TASK predicts that Li2ZnGeS4 (I-42m) has an electron effective mass of 0.52 electron masses.

optB88-vdW predicts that H2GaBr5 (P1) has an electron effective mass of 0.74 electron masses.

r²SCAN predicts that Cs2RbAgF4 (Immm) has an electron effective mass of 0.66 electron masses.

r²SCAN predicts that HfZrSi4C6 (Cm) has an electron effective mass of 0.33 electron masses.

PBEsol gives Zn4SeTe3 (Amm2) an electron effective mass of 0.09 electron masses.

PBEsol predicts that BeMg3SeTe3 (P3m1) has an electron effective mass of 0.20 electron masses.

LDA predicts that MgZn3CdTe5 (P1) has an electron effective mass of 0.09 electron masses.

SOGGA predicts that Ba2CN2BrI (Cm) (remark: doubtful) has an electron effective mass of 1.00 electron masses.

r²SCAN gives AlB2PAs2 (Imm2) an electron effective mass of 0.36 electron masses.

PBEsol predicts that Ga3In2P4Sb (Cm) has an electron effective mass of 0.06 electron masses.

WC predicts that Cd6Te5Se (P31m) has an electron effective mass of 0.05 electron masses.

rSCAN gives MgHgBe2Te4 (P3m1) an electron effective mass of 0.15 electron masses.

r²SCAN+rVV10 predicts that Pb4Sn2SeSTe4 (C2) (remark: doubtful: the gap is so narrow that the bands may be inverted) has an electron effective mass of 0.14 electron masses.

r²SCAN gives CdHg2Zn2S5 (R3m) an electron effective mass of 0.11 electron masses.

r²SCAN+D3(BJ) predicts that Ca4ZnCdAs4 (Cm) (remark: doubtful) has an electron effective mass of 0.17 electron masses.

r²SCAN predicts that Mg4Se3O5 (R3) has an electron effective mass of 1.15 electron masses.

r²SCAN gives Ag2InGaSSe3 (P1) an electron effective mass of 0.10 electron masses.

TASK gives CuIn4AlSe8 (P-42m) an electron effective mass of 0.21 electron masses.

r²SCAN predicts that Rb2K2BeP2 (R-3m) has an electron effective mass of 0.32 electron masses.

GLLB-SC gives Te4AsP3Cl4 (P3m1) an electron effective mass of 0.25 electron masses.

HSE06 predicts that SrCaPI (R3m) has an electron effective mass of 0.44 electron masses.

PBEsol gives LiCuInGaTe4 (I-4) an electron effective mass of 0.10 electron masses.

optPBE-vdW gives Na3Sr3Zn3Bi2As (Imm2) (remark: doubtful: the gap is so narrow that the bands may be inverted) an electron effective mass of 0.21 electron masses.

vdW-DF2 gives Sn2GeSi7 (R3m) (remark: doubtful: the gap is so narrow that the bands may be inverted) an electron effective mass of 0.18 electron masses.